Computed values

Al(CH3)3Cl* + MoO2Cl* → Al(CH3)2Cl* + MoO2(CH3)Cl* on Mo(110); RPBE//rev-vdW-DF2 (remark: this method puts whole depositions too far uphill; a pose with a barely broken bond is lower); energy of reaction with all species adsorbed separately -0.37 eV
RuO4* dissociation to RuO3* + O* at the (10-15) surface of ruthenium; r2SCAN+rVV10//rev-vdW-DF2 (remark: this method puts whole depositions too far uphill); energy of reaction with all species adsorbed separately -0.97 eV
the reaction Mo(HF)(NH)F3* → Mo(NH)F3* + HF* on Mo/N-terminated β-Mo2N(001); r2SCAN+rVV10//rev-vdW-DF2 (remark: this method puts whole depositions too far uphill); energy of reaction with all species adsorbed separately -0.07 eV
CH3CH2NHCH3* → CH3CHNHCH3* + H* on Ni/Si-terminated NiSi(111); RPBE//rev-vdW-DF2 (remark: not checked against measurements); energy of reaction with all species adsorbed separately -0.21 eV